Task: estimate the HSE06+D3(BJ) result for ZrMo2O8 (zirconium molybdate) (No. 12) (under +1.12% shear between [100] and [010]).
Answer: calculated smallest direct gap 4.760 eV, energy relative to the unstrained cell 0.256 meV/atom and shear stress 0.472 GPa

Q: What does PET-OMat-S (machine-learned potential) give for Ca2 Ge1 O6 Ti1 (No. 225)?
A: The longitudinal speed of sound in a polycrystal is 8.489 km/s, the transverse speed of sound in a polycrystal is 4.882 km/s and the elastic Debye temperature is 719.9 K.

Q: What does SCAN give for AlB2-type scandium diboride?
A: The density of states within about 0.4 eV of the Fermi level is 0.275 states/eV per atom.

Task: estimate the PBEsol result for Pd1 V5 (No. 123).
Answer: volume 13.2 Å³/atom

Task: estimate the v2-sregTM result for As2 In3 N1 (No. 156) (ε_[0001] = +3%, uniaxial).
Answer: density of states within about 0.2 eV of the Fermi level 0.142 states/eV per atom

Task: estimate the rVV10 result for Cu1 Ni1 Sr1 Zn1 (No. 160).
Answer: calculated band gap 0.00 eV

Q: What does PET-OMat-S+D3(BJ) (machine-learned potential) give for Ba4 O3 (No. 215)?
A: The shear modulus (Hill average) is 11.23 GPa, the Young's modulus (Hill average) is 30.05 GPa, the elastic constant C11 is 38.81 GPa, the elastic constant C12 is 26.90 GPa, the elastic constant C44 is 17.15 GPa and the Poisson's ratio (Hill average) is 0.338.

Task: estimate the r2SCAN result for Ca1 O6 Sn1 Y2 (No. 146) (+4.5% (10-10) biaxial strain, out-of-plane dimension fixed) (remark: without LO-TO splitting).
Answer: top optical phonon 543 cm-1

Q: What does MS2 give for Al1 C3 W8 (No. 89) (remark: doubtful: it includes the strain energy of another functional's geometry)?
A: The energy of mixing from W2Al and W2C in the I4/mcm structure is 71.64 meV/atom.

Task: estimate the PET-OMAD-S (machine-learned potential) result for In2 Ni1 (No. 225).
Answer: volume 19.2 Å³/atom

Q: What does evGW0@r2SCAN give for Na4LiI5 (Immm)?
A: The calculated band gap is 6.16 eV.

Task: estimate the r2SCAN+rVV10 result for CdSn2I6 (C2/m) (+1% uniaxial strain along [100], other dimensions held).
Answer: mean distance to the nearest neighbour 3.081 Å, shortest distance from Cd to its first shell of neighbours 3.007 Å and longest distance from Cd to its first shell of neighbours 3.035 Å